Calculations on K₃RbHgP₂ [R3m] with HSE yield a calculated energy gap of 1.6 eV.

With HSE06+D3(BJ), we obtain for C₁₆H₁₀ZnN₄O₂ [P1̄] (at 3 GPa) a calculated Eg^dir of 3.241 eV and an orientationally averaged effective hole mass (harmonic average) of 1.675 m₀.

Calculations on SrCd3Ga2 [P6/mmm] (on the lattice of SrAg3Ga2) with r²SCAN yield a bulk elastic modulus of 89 GPa.

Calculations on HfTi₂PdNi₃As₄ [Pm] with LAK yield a D(E) averaged from about 0.4 eV below to about 0.4 eV above EF of 0.344 states/eV per atom.